Calculated properties

compound & symmetry & functional & remark & ΔH_f [eV/atom] \\
\hline
RhMn₃Li₂O₈ & No. 166 & PBE+U & - & -1.93 \\
PdPtSi₂ & No. 11 & SevenNet-l3i5 (machine-learned potential) & - & -0.61 \\
ordered PtGe₀.₂₅Si₀.₇₅ & No. 36 & PBEsol & - & -0.66 \\
HfZrSn2O8 & Pm & PBE & doubtful: it includes the strain energy of another functional's geometry & -2.36 \\
Si₂CGe & No. 115 & r2SCAN & - & 0.29 \\
In₂S & No. 224 & PET-OMAD-S (machine-learned potential) & - & 0.33 \\
Co₄SmB & No. 191 & PBE & - & -0.25 \\
Co3In2S2 & R-3m & PBE & doubtful: it includes the strain energy of another functional's geometry & -0.31 \\